Within HISS, the (101) surface of Ga2SnBi2 [I4/mmm] (7.5 Å film) (remark: doubtful) is found to have a density of electronic states g(E) within roughly 0.2 eV on either side of the Fermi level of 0.392 states/eV per atom. Ag incorporated on the Cd sublattice in α-UCdO$_{4}$ (1-in-4 replacement) was studied in HSE, where its computed E$_{gap}$ (HOMO-LUMO) equals 1.833 eV, its cell spin magnetic moment equals 1 μB and its highest spin moment of any atom equals 0.464 μB. Within r²SCAN, tetragonal Sr$_{4}$InAu$_{3}$N$_{4}$ [No. 107] (remark: doubtful: the cell and its end members may not have kept one structure) is found to have a ΔE$_{mix}$ vs. P4/nmm SrInN and P4/nmm SrAuN of -14.72 meV atom⁻¹. Within GGA-PBEsol, In substituting for Sn in Mg8SiSn3 [Pm-3m] (1 in 6) is found to have a computed E$_{gap}$ (HOMO-LUMO) of 0.000 eV. Within mTASK, cubic KNaMnH$_{6}$ [No. 216] is found to have a highest spin moment of any atom of 3.495 μB. A (0 1 0) slab of orthorhombic In$_{3}$GaP$_{3}$Sb [No. 38] (12.5 Å slab) was studied in HSE, where its E$_{vac}$ − E$_{CBM}$ equals 4.08 eV. Within GGA-PBEsol, a neutral vacant Ba site in rhombohedral BaIrZnIn [No. 160] (32-atom host supercell, chemical potentials taken from the elemental phases) is found to have a formation energy E$_{f}$ of 2.82 eV. Neutral antisite Te on the Cd sublattice (site 3 of 4) in monoclinic Cd$_{4}$Zn$_{2}$S$_{5}$Te [No. 8] (24-atom host supercell, chemical potentials taken from the elemental phases) was studied in BLYP (remark: doubtful: it includes the strain energy of another functional's geometry), where its formation energy E$_{f}$ equals 3.35 eV. Within GGA-PBEsol, a film with its surfaces parallel to the (110) planes of Fe$_{5}$WSi$_{4}$ (slab thickness of about 8 Å, indexed in the ordered cell, Fe atoms nearest the surface replaced with Co) is found to have a density of electronic states g(E) within roughly 0.2 eV on either side of the Fermi level of 0.619 states/eV per atom. tetragonal PrSF [No. 129] was studied in r²SCAN, where its highest spin moment of any atom equals 1.865 μB. Within r²SCAN, a (1 0 0) slab of orthorhombic TaW$_{2}$B$_{4}$ [No. 71] (7.7 Å slab) is found to have an electron work function of 4.49 eV. Y4NiRu3Ga [Cm] was studied in GGA-PBEsol, where its density of electronic states g(E) within roughly 0.4 eV on either side of the Fermi level equals 0.769 states/eV per atom and its ΔE$_{mix}$ vs. C2/m Y$_{4}$Ni$_{4}$Ga and C2/m Y$_{4}$Ru$_{4}$Ga equals -18.37 meV atom⁻¹. Within evGW@r2SCAN, monoclinic Mg$_{4}$TeS$_{3}$ [No. 8] is found to have a computed bandgap of 3.94 eV. The (10-10) surface of La6AlSb2 [P-62m] (14.7 Å film) was studied in PET-OMAD-S (machine-learned potential), where its surface energy per unit area equals 0.64 J/m². trigonal Ba$_{2}$CdZnO$_{2}$S$_{2}$ [No. 156] was studied in SevenNet-0+D3(BJ) (machine-learned potential), where its volume per atom equals 22.9 Å3/atom. Within LDA, a neutral native Zn interstitial in trigonal Cd$_{5}$ZnS$_{5}$Te [No. 156] (36-atom host supercell, chemical potentials taken from the elemental phases) (remark: doubtful: it includes the strain energy of another functional's geometry) is found to have a formation energy E$_{f}$ of 1.37 eV.